Calculated properties

PET-OMat-S (machine-learned potential) gives W2VSi6 [C222] (remark: without LO-TO splitting) a maximum zone-center phonon frequency (no LO-TO splitting) of 441 cm-1.
rev-vdW-DF2 predicts that MgBi2O6 [P-31m] has a softest optical mode frequency at q = 0 (negative if unstable) of 40.84 cm-1.
AM05 predicts that Al3NPAs [P3m1] (under uniaxial strain of +2% in the [1-100] direction) has a mean atomic volume of 17.7 Å³ per atom.
r2SCAN+D3(BJ) gives MgSiAsP [I212121] (remark: doubtful: it includes the strain energy of another functional's geometry) a heat of formation of -0.46 eV per atom.